SevenNet-l3i5 (machine-learned potential) run on Cd2 Mg1 Te5 Zn2 in Imm2 finished: incompressibility = 38 GPa
PET-MAD-S 1.6 (machine-learned potential) run on ordered Sc₀.₈In₀.₂N in R3̄m finished: incompressibility = 197 GPa
PBE+D3(BJ) run on Ag1 Tl1 in Pm3̄m finished: incompressibility = 53 GPa
PET-OMAD-S (machine-learned potential) run on ordered Ta₀.₅Nb₀.₅C in P6̄m2 finished: incompressibility = 265 GPa
PET-OMat-S (machine-learned potential) run on Ru2 Sc1 Si2 Ta1 in Pmn2₁ finished: incompressibility = 193 GPa
DFT (PBE) run on Fe1 Ru1 Se2 Zr2 in R3m finished: incompressibility = 142 GPa
PET-OMat-S (machine-learned potential) run on Ge1 Ir1 Pt1 Si1 in P2₁/m finished: incompressibility = 177 GPa
DFT (PBEsol) run on Cd3 Hg3 S3 Se2 Te1 in P31m finished: incompressibility = 53 GPa
MACE-MPA-0 (machine-learned potential) run on Hg1 Mg5 S1 Se2 Te3 in Cm finished: incompressibility = 39 GPa
PET-OMat-S (machine-learned potential) run on Br1 Cl1 I2 In4 in Cm finished: incompressibility = 11 GPa
PET-OMat-S (machine-learned potential) run on As1 Li1 Mn1 O4 in I4̄ finished: incompressibility = 50 GPa
DFT (PBE) run on As2 In6 P3 Sb1 in P31m finished: incompressibility = 50 GPa